Within DFT (r2SCAN), GaN (P63mc) with Si on 1.39% of the Ga sites (6.1×10²⁰ cm⁻³) (periodic array of neutral dopants, at the undoped r2SCAN lattice, no spin-orbit coupling) (remark: the same calculation in HSE06 missed its lab check) is found to have a rise of the absorption edge (undoped host with as many electrons in rigid bands) of 1.088 eV, an optical effective mass (undoped host with as many electrons in rigid bands) of 0.370 m_e and a unscreened plasma energy (undoped host with as many electrons in rigid bands) of 1.51 eV.
F-43m InP containing 3.1×10²⁰ cm⁻³ of Mg_In defects (1.56% of In sites) (ordered neutral dopants, r2SCAN+rVV10 lattice parameters of the pristine host, spin-orbit coupling neglected) was studied in TASK on r²SCAN geometries (remark: the same calculation in HSE06 missed its lab check), where its rise of the absorption edge equals 0.226 eV, its optical effective mass of the holes equals 0.501 m_e and its unscreened plasma energy equals 0.919 eV.
B-doped Ge (Fd-3m, 6.8×10²⁰ cm⁻³, 1.56 at.% substitutional B) (non-SOC calculation, ordered array of neutral impurities, host at its undoped r2SCAN lattice constants, conduction band edge defined at L) was studied in LAK on r²SCAN geometries (remark: the same calculation in HSE06 missed its lab check), where its rise of the absorption edge (undoped host with as many holes in rigid bands) equals 0.589 eV, its optical effective mass (undoped host with as many holes in rigid bands) equals 0.296 m_e and its unscreened plasma energy (undoped host with as many holes in rigid bands) equals 1.78 eV.
Within TASK on r²SCAN geometries, silicon-doped R3m InGaZnO4 with a dopant concentration of 3.1×10²¹ cm⁻³ (25% of the gallium sites) (crystal with separate Ga and Zn layers, neutral dopants in a periodic supercell, undoped r2SCAN lattice parameters, without SOC) (remark: the same calculation in HSE06 missed its lab check) is found to have a rise of the absorption edge (undoped host with as many electrons in rigid bands) of 1.906 eV, an optical effective mass (undoped host with as many electrons in rigid bands) of 0.655 m_e and a unscreened plasma energy (undoped host with as many electrons in rigid bands) of 2.54 eV.
Bi-doped Ge (Fd-3m, 8.1×10²⁰ cm⁻³, 1.85 at.% substitutional Bi) (non-SOC calculation, ordered array of neutral impurities, host at its undoped r2SCAN lattice constants, conduction band edge defined at L) was studied in DFT (r2SCAN) (remark: the same calculation in HSE06 missed its lab check; the sampled k-points may miss some valleys), where its rise of the absorption edge (undoped host with as many electrons in jellium) equals 0.513 eV, its optical effective mass (undoped host with as many electrons in jellium) equals 0.176 m_e and its unscreened plasma energy (undoped host with as many electrons in jellium) equals 2.52 eV.
Within DFT (r2SCAN), Al-doped Ge (Fd-3m, 8.1×10²⁰ cm⁻³, 1.85 at.% substitutional Al) (non-SOC calculation, ordered array of neutral impurities, host at its undoped r2SCAN lattice constants, conduction band edge defined at L) (remark: the same calculation in HSE06 missed its lab check) is found to have a rise of the absorption edge (undoped host with as many holes in rigid bands) of 0.677 eV, an optical effective mass (undoped host with as many holes in rigid bands) of 0.293 m_e and a unscreened plasma energy (undoped host with as many holes in rigid bands) of 1.95 eV.
In-doped Ge (Fd-3m, 3.4×10²⁰ cm⁻³, 0.781 at.% substitutional In) (non-SOC calculation, ordered array of neutral impurities, host at its undoped r2SCAN lattice constants, conduction band edge defined at L) was studied in TASK on r²SCAN geometries (remark: the same calculation in HSE06 missed its lab check), where its rise of the absorption edge (undoped host with as many holes in rigid bands) equals 0.450 eV, its optical effective mass (undoped host with as many holes in rigid bands) equals 0.249 m_e and its unscreened plasma energy (undoped host with as many holes in rigid bands) equals 1.38 eV.
Within DFT (r2SCAN), β-Ga2O3 (C2/m) with 5.56% Br occupancy of the O sublattice (N_Br = 3.2×10²¹ cm⁻³) (periodic array of neutral dopants, site beside 3 Ga (1 of them tetrahedral), at the undoped r2SCAN lattice, no spin-orbit coupling) (remark: the same calculation in HSE06 missed its lab check; forms that distort the whole host were lower) is found to have a rise of the absorption edge (undoped host with as many electrons in rigid bands) of 1.910 eV, an optical effective mass (undoped host with as many electrons in rigid bands) of 0.593 m_e and a unscreened plasma energy (undoped host with as many electrons in rigid bands) of 2.72 eV.